DFT results

| compound | symmetry | case | functional | result |
|---|---|---|---|---|
| BiInS3 | P21/m | +1.6% isotropic strain within the (010) plane | GGA-PBEsol | εs 37 |
| Sc4BiSb3 | Cmmm | - | GGA-PBEsol | bulk modulus K 70 GPa |